Calculated properties

* amorphous gallium zinc oxide with an atomic Ga:Zn ratio of 1:1, Zn atom (bonded to 4 O at 1.95 to 2.01 Å), defect-free, quenched sample 5: DFT-r2SCAN (remark: such values missed their lab check; a learned potential made the glass) quadrupole coupling C_Q of ⁶⁷Zn 32.4 MHz, field-gradient asymmetry η 0.44
* reaction Mo(CH2CHCH2)Cp(CO)2* + O* → MoCp(CO)2* + CH2CH(CH2)O* on Mo(110) precovered with 4.6 O per nm², 1.75 nm² cell: harmonic transition-state theory on rev-vdW-DF2 (remark: this method missed its lab check on clean surfaces' barriers; only an estimate, as no saddle converged; may be too fast, as any rise to the separated fragments isn't counted) log10 of the forward rate constant in s⁻¹ (200 °C, per site at unit coverages) -6.7, log10 of the forward rate constant in s⁻¹ (300 °C, per site at unit coverages) -3.1, log10 of the forward rate constant in s⁻¹ (400 °C, per site at unit coverages) -0.6
* amorphous gallium zinc oxide with an atomic Ga:Zn ratio of 2:1, O atom (bonded to 2 Ga and 2 Zn; 3.11 Å from the defect) at interstitial H (charge +1; as a hydroxyl; nearest metals Ga at 2.3 Å, Zn at 2.4 Å, Ga at 2.5 Å, Ga at 2.5 Å and Zn at 2.6 Å): LAK on r2SCAN geometries (remark: such values missed their lab check; a learned potential made the glass) quadrupole coupling C_Q of ¹⁷O 1.97 MHz
* gaseous ScEtCl2, name: dichloro(ethyl)scandium: binary-encounter-Bethe (BEB) theory on G0W0 levels//ωB97X-D3(BJ) (remark: not checked against measurements) total electron-impact ionization cross section at 70 eV 16.7 Å², total electron-impact ionization cross section at 100 eV 16.0 Å², total electron-impact ionization cross section at 200 eV 12.4 Å², total electron-impact ionization cross section at 500 eV 7.18 Å², total electron-impact ionization cross section at 1000 eV 4.32 Å²
* AlN(10-10) surface with every topmost Al capped by one NH2 and every topmost N by one H, surface N atom (bonded to 2 H, and to W of the adsorbate; 2.7 Å above the adsorbate-free surface's top heavy atom) beside reacted WF6 (split into F5H2NW (with NH2 from the slab, on N) and F (on Al)), coverage 1.08 per nm²: r2SCAN ΔSCF on r2SCAN+rVV10 geometries (remark: its lab check passed, but had no case like this; other products may be lower; less sure, as electrons probably drifted into a level that the hole pulls down) core-level N 1s binding energy (from the vacuum level of the adsorbate-free surface, calibrated to one measured line) 402.89 eV, core-level N 1s binding-energy shift (relative to the substrate's own line) 2.02 eV, final-state (screening) part of the N 1s shift (relative to the substrate's own line) 0.71 eV
* rhombohedral Bi2Se3 (space group #166), Co interstitial, with the pure elements as reservoirs: rev-vdW-DF2 with HSE06 band edges (remark: a lower state may be missing; not checked against measurements) formation energy with Fermi level in mid gap 0.90 eV, most stable charge with Fermi level in mid gap 2 e
* HfSiO4 (space group I41/amd), F on O's site next to Ti on Hf's site, charge 0, spin 1/2, about Cs symmetry, nucleus: Ti with 7 O at 2.01 to 2.33 Å, part of the defect and with the most spin: PBEsol on HSE06 geometries net spin on the atom (in its Voronoi cell) 0.896 electrons
* strontium and niobium co-doped tetragonal-phase HfO2 (P42/nmc), at 3.12% and 6.25% of cation sites, respectively, stress-free, one quasi-random Hf29Nb2SrO64 cell: r2SCAN+rVV10 (remark: the tetragonal cell is distorted, and is tetragonal only on average) effective coordination number of O 3.3, mean bond length of O 2.131 Å
* cubic As1 Ga1 (space group #216), Ga on As's site at the Ga core of the Lomer edge dislocation, Burgers vector 1/2⟨110⟩, line along ⟨110⟩, glide plane (001), core structure: 5/7 ring, one defect per 16.0 Å of line: DFT-r2SCAN (remark: not checked against measurements; the crystal between the cell's cores is strongly sheared) transition level above the bulk valence band (+1/0, in the bulk) 0.05 eV, transition level above the bulk valence band (0/-1, in the bulk) 0.21 eV, transition level above the bulk valence band (-1/-2, in the bulk) 0.52 eV
* amorphous indium zinc oxide with an atomic In:Zn ratio of 5:1, In atom (bonded to 5 O; 2.91 Å from the defect) at interstitial H (charge -1; as a hydroxyl; nearest metals In at 2.5 Å, In at 2.6 Å, In at 2.6 Å, In at 2.8 Å and In at 2.9 Å): DFT-r2SCAN (remark: not checked against measurements; a learned potential made the glass; it may ionize in a larger cell; metals trap two of the electrons, and in HSE06 such forms are almost never as stable as charge +1; without the cell's charged background, about 0.2 eV higher per unit of positive charge; with the core hole its sign may differ) initial-state In 1s binding-energy shift (relative to its element's mean in the defect-free film) -0.19 eV, initial-state In 1s binding-energy shift (relative to the same atom without the defect) 0.25 eV
* monoclinic ZrO2 (space group #14), pair made of a Sc atom occupying a Zr lattice site and a Ta atom occupying a Zr lattice site, charge +1, spin 1/2, about C1 symmetry, nucleus: Sc with 7 O at 2.06 to 2.27 Å, part of the defect, 2.14 Å from the atom with the most spin: DD-PBE0 on HSE06 geometries (remark: not checked against measurements) quadrupole coupling eQVzz/h of ⁴⁵Sc -5.63 MHz
* amorphous multicomponent oxide with In, Ga and Zn cations in a mole ratio of 1:2:1, O atom (neighbours Ga at 1.82 Å (which has 4 O), Ga at 1.87 Å (4 O), In at 2.27 Å (6 O); 2.66 Å from the defect) at an O vacancy (charge +2; the missing O was bonded to 2 Ga and 1 Zn; nearest metals Ga at 2.5 Å, Zn at 2.7 Å, Ga at 2.7 Å, Ga at 2.9 Å and Ga at 3.1 Å), 1 eV broadening, energy scale calibrated to ZnO's measured peak: r2SCAN with a full core hole (remark: not checked against measurements; a learned potential made the glass) peak cross-section of the O K-edge absorption (1st of 2 peaks) 1.28 Mb, peak cross-section of the O K-edge absorption (2nd of 2 peaks) 0.92 Mb